{"formula": "trigonal Ga6VY2", "sg": "P-3m1, no. 164", "xc": "r²SCAN", "formation energy [eV per atom]": -0.52}
{"formula": "chalcopyrite MgSiP2", "sg": "I-42d", "xc": "GW (G0W0@r²SCAN)", "computed least direct gap [eV]": 2.34, "quasiparticle weight at valence top": 0.76, "quasiparticle weight at conduction bottom": 0.80, "experiment": "band gap = 2.03 eV (chalcopyrite)"}
{"formula": "tetragonal AuLiCs2Cl6", "sg": "I4/mmm, no. 139", "xc": "r²SCAN+rVV10", "formation energy [eV per atom]": -1.60}
{"formula": "monoclinic TiIn2F6", "sg": "C2/m, no. 12", "xc": "r²SCAN+U+rVV10", "energy above hull [meV/atom]": 29, "density [g/cm³]": 4.28}
{"formula": "(SOF3)(AsF6)", "sg": "Pnma", "xc": "r²SCAN+rVV10", "computed least direct gap [eV]": 5.66}
{"formula": "monoclinic TbNaSiS4", "sg": "P21/m, no. 11", "xc": "HSE", "remark": "4f levels left out", "computed least direct gap [eV]": 3.56}
{"formula": "cubic Al2MnV", "sg": "F-43m, no. 216", "xc": "r²SCAN", "volume [Å³ per atom]": 13.9}
{"formula": "orthorhombic PdK2Br2Cl2", "sg": "Cmmm, no. 65", "xc": "r²SCAN+rVV10", "nearest neighbours (Pd–Cl) [Å]": 2.32, "nearest neighbours (Pd–Br) [Å]": 2.46, "nearest neighbours (K–Cl) [Å]": 3.17}